DFT results

| crystal | case | theory | remark | areal density of contacts from the film's O to the electrode's Mo [per nm²] | shortest length of contacts from the film's O to the electrode's Mo [Å] | mean length of contacts from the film's O to the electrode's Mo [Å] | areal density of contacts from the film's Hf to the electrode's Mo [per nm²] | shortest length of contacts from the film's Hf to the electrode's Mo [Å] | mean length of contacts from the film's Hf to the electrode's Mo [Å] |
|---|---|---|---|---|---|---|---|---|---|
| polar Pca2_1 Hf0.5Zr0.5O2(001) slab between the (110) faces of two molybdenum electrodes shorted together | 8 cation planes thick, ordered alloy, bcc Mo strained to fit the film, abrupt single-domain model, polarization counted from cubic fluorite, with Mo in place of all the outermost cations and 1 O added for each outermost cation at its top interface, polarized away from the top interface, at the interface that the polarization points toward | r2SCAN+rVV10 | not checked against measurements; the film became distorted at an interface; the film reconstructed here | 11.4 | 2.10 | 2.17 | 13.9 | 2.80 | 3.32 |